Computed values

Within PET-OMAD-S (machine-learned potential), ordered InSb0.2As0.8 (I4/mmm, no. 139) (at a pressure of 1 GPa) is found to have a volume of 23.3 Å³ per atom. Within HSE06 hybrid DFT, ordered YGa0.5In0.5N2 (Cmmm, no. 65) (remark: doubtful: the cell's symmetry or starting geometry may have kept it from a lower structure) is found to have a mean distance to the nearest neighbour of 2.165 Å, a lattice constant a of 6.827 Å, a lattice constant b of 9.198 Å and a lattice constant c of 3.385 Å.